First-principles data

SOGGA predicts that MgAg₂TiSe₄ [No. 82] has an average volume per atom of 25.0 Å3/atom.

MACE-MPA-0 (machine-learned potential) gives Cr₄C₅ [No. 87] a heat of formation of 0.43 eV per atom.